Computed values

According to DFT-r2SCAN, ScGeSbO6 [P42nm] has a bulk modulus of 215 GPa.
At the r2SCAN+rVV10 level, Sr2ScHfAs4 [P2/m] shows a reflectance (450 nm) of 31 %, a reflectance (550 nm) of 37 %, a reflectance (633 nm) of 36 % and a reflectance (650 nm) of 36 %.
According to r2SCAN+U+rVV10, FeCuCs2Br6 [I4/mmm] has a distance to the next valence band of its spin of 0.33 eV.
At the DFT-r2SCAN level, WPd3Cu2 [P4/mmm] shows a states at Fermi level with spin-orbit coupling of 0.55 per eV per atom.
At the DFT-HSE06 level, MgCa2Se3 [Immm] shows a calculated least direct gap of 3.38 eV, a calculated band gap with spin-orbit coupling of 3.10 eV and a calculated least direct gap with spin-orbit coupling of 3.25 eV.
At the r2SCAN+rVV10 level, C9H11ClN4 [P-1] shows an energy above hull of 252 meV/atom, a cohesive energy of 4.68 eV/atom and a density of 1.44 g/cm³.
According to DFT-r2SCAN, Sr2InSbO6 [P21/c] has an electron mass (along b) of 0.35 m_e, an electron mass (at 6° from the normal to the ab plane) of 0.39 m_e and an electron mass (at 6° from a) of 0.41 m_e.
According to DFT-r2SCAN, GaV3N [Pm-3m] has an absorption of a small sphere in water (400 to 700 nm) of 12 μm²/μm³ and an absorption of a small sphere in water (700 to 1350 nm) of 5.6 μm²/μm³.